Simulation summary

[r2SCAN meta-GGA] dicobalt boride [I4/mcm]: ρ = 8.285 g/cm³, ⟨d_NN⟩ = 2.117 Å, lattice parameter along the a axis = 4.921 Å, unit-cell parameter c = 4.260 Å, average distance from Co to its 15 nearest neighbors = 2.453 Å; vs measured: density 8100 kg/m³, a = 5.015, c = 4.22 Å (tetragonal)
[DFT (PBEsol)] intermetallic TaWMoCo9 [R3m], zirconium substitutional on tantalum, substitution level 1/4: substitutional energy = 0.31 eV